{"compound": "Zn4TeSeS2", "space_group": "P-42m", "method": "DFT (PBEsol)", "electron effective mass [m0]": 0.13}
{"compound": "LiNbS3", "space_group": "R-3", "method": "DFT-LDA", "electron effective mass [m0]": 0.81}